Computed values

We ran HSE06 on the (010) facet of Sr6Fe(CN2)2N3 (space group P2_12_12) (terminated by a half-occupied layer of N, with C, N, Sr, Sr, SrN, FeN, SrN, Sr, Sr, N, C, 2 N and C beneath, from the bulk band edges) and found that its VBM depth below vacuum is 3.0 eV.
When the (10-11) surface of La3TiBi5 (space group P63/mcm) (ending in half a plane of TiBi2 over La) is calculated with r2SCAN+rVV10, the workfunction is 3.9 eV.
When Bi4O4I3Cl (space group Amm2) is calculated with r2SCAN+rVV10, the minimum bismuth–oxygen bond distance d_min is 2.32 angstrom, the minimum bismuth–chlorine bond distance d_min is 3.10 angstrom and the minimum bismuth–iodine bond distance d_min is 3.34 angstrom.
We ran r2SCAN+rVV10 on AgCd2GaTe4 (space group I-42m) and found that its computed spin-orbit-corrected direct band-gap energy is 0.76 eV.
When the dilute N_Se defect in Ir3Se8 (space group R-3) is calculated with r2SCAN (remark: with a chemical potential of -0.08 eV for the replaced atom), the solution energy E_sol (elemental solute reference) is 2.74 eV.
We ran r2SCAN+rVV10 on a random solid solution of Sr0.509Pb0.491S (space group Fm-3m) and found that its volume per atom is 27 Å^3/atom.
We ran r2SCAN on the (110) surface of pyrochlore Sc2Si2O7 (space group Fd-3m) (ending in half a plane of ScSi over 2 O) and found that its surface formation energy is 1.4 J/m^2.
When the V_O defect in tetragonal SrHfO3 (Wyckoff 4a (0, 0, 0.25), at the chemical potential limit that most favors the defect) is calculated with r2SCAN with HSE06 band edges (remark: further charges may be stable; The perfect crystal gains by a distortion that a defect or a carrier set off in another calculation, so it is probably unstable at 0 K, and these numbers are for the undistorted form), the defect formation energy of the +2 charge state for EF at the valence band edge is -6.75 eV, the defect formation energy of the +1 charge state for EF at the valence band edge is -3.28 eV and the defect formation energy of the 0 charge state for EF at the valence band edge is 0.99 eV.
When the (100) facet of MgAg2Ga (space group Fm-3m) (terminated by 2 Ag, with MgGa beneath) is calculated with r2SCAN, the workfunction is 4.1 eV.
When the (10-11) facet of Ti5Si3B (space group P6_3/mcm) (terminated by a half-occupied layer of Ti2B, with TiSi beneath) is calculated with r2SCAN, the workfunction is 3.5 eV.
We ran r2SCAN+rVV10 with HSE06 band edges on the V_As defect in ordered In0.875Al0.125As (space group F-43m) (Wyckoff position 16e (0.88, 0.88, 0.88), at the chemical potential limit most favorable to the defect) (remark: further charges may be stable) and found that its formation energy (EF = Eg/2) is 1.60 eV.
We ran PBE0 on Ge_Al-Si_Al in AlN and found that its (2+/0) CTL above the VBM is 4.46 eV and its (0/2-) CTL above the VBM is 5.75 eV.
When the (10-11) facet of Sr3CaMnO6 (space group R-3c) (O-terminated, with SrCa beneath, from the bulk band edges) is calculated with HSE06, the VBM depth below vacuum is 4.6 eV.
When a random solid solution of Sb2S0.75Se2.25 (space group Pnma) is calculated with r2SCAN+rVV10, the volume per atom is 27 Å^3/atom.
We ran r2SCAN+rVV10 on the (11-1) facet of TeSe (space group P1) (terminated by a half-occupied layer of Se, with Se and Te beneath and, on the other side, terminated by a half-occupied layer of Se, with Te, Te, Se and Te beneath) and found that its mean specific surface energy is 0.29 J/m^2 and its average isotropic surface stress (positive = tensile) is 0.3 N/m.
We ran r2SCAN on the (110) facet of ordered BeTe0.5Se0.5 (space group P-4m2) (terminated by a half-occupied layer of Be, with TeSe beneath) and found that its direction-averaged surface stress (tensile positive) is -0.5 N/m.
When the V_Cu[0] defect in AgCu2TeO6 (space group C2/c) (μ_Cu at the Cu-rich limit) is calculated with r2SCAN, the defect formation energy without geometry optimisation is 4.05 eV and the change in net magnetic moment is 1 μ_B.
When the (001) facet of CaFe2O4-type MgAl2O4 (O-terminated, with O and Mg beneath, from the bulk band edges) is calculated with r2SCAN, the VBM depth below vacuum is 7.7 eV.
We ran r2SCAN on the (110) facet of Sr3Ga2P4 (space group C2/c) (Sr-terminated, with P beneath) and found that its direction-averaged surface stress (tensile positive) is 0.5 N/m.
We ran r2SCAN with HSE06 band edges on Zn on Si's site in Cu2ZnSiS4 (space group Pc) (remark: further charges may be stable) and found that its number of unpaired electrons per defect of charge 0 is 2, its number of unpaired electrons per defect of charge -1 is 1 and its number of unpaired electrons per defect of charge -2 is 0.00.
When the (10-11) facet of BaCu2SnS4 (space group P3_121) (terminated by a half-occupied layer of Ba, with S beneath) is calculated with r2SCAN, the workfunction is 3.3 eV.
We ran r2SCAN on the (101) facet of MnAl (space group Pmma) (terminated by a half-occupied layer of Al, with a half-occupied layer of Al and Mn beneath) and found that its outward displacement of the outermost Al atoms relative to the slab centre is -0.13 angstrom.
We ran r2SCAN+rVV10 on Sb2PoSe2 (space group R3m) and found that its energy of exfoliation is 25.9 meV/Å^2, its energy cost per atom of exfoliating a layer is 78 meV per atom, its vacuum level difference between the two sides of the monolayer is 1.01 eV and its vertical distance between the top and bottom atoms of a layer is 7.00 angstrom.
We ran r2SCAN on the (105) surface of Gd2Au5Al10Si2 (space group I4/mmm) (ending in Gd over Al) and found that its local moment on the gadolinium atoms nearest the surface is 7.12 μ_B.